Computed values

With PBEsol on HSE06 geometries, we obtain for Ba_Hf-F_O in monoclinic hafnium dioxide (P2_1/c) (charge 0, spin 1/2, on the O site with 3 Hf at a mean 2.08 Å, about C1 symmetry, nucleus: Hf with 7 O at 1.98 to 2.36 Å, 2.27 Å from the atom with the most spin) (remark: this charge is never the stable one; the isotropic part lacks core polarization) a ¹⁷⁷Hf Fermi contact hyperfine interaction of -15.6 MHz and a ¹⁷⁷Hf anisotropic hyperfine parameter b (A∥ = a + 2b) of -0.43 MHz.